Computed values

TPSS gives a neutral missing magnesium atom (v(Mg)) (site 2 of 7) in Mg₁₄NiSn [Amm2, #38] (calculated in a cell of 32 atoms) a density of states within about 0.4 eV of the Fermi level of 0.406 states/eV per atom. DFT-r2SCAN gives nickel at the aluminum position (Ni(Al)) (site 2 of 2) in LaIrAl₂ [R3m, #160] (1 out of 16) a density of states within about 0.4 eV of the Fermi level of 0.609 states/eV per atom.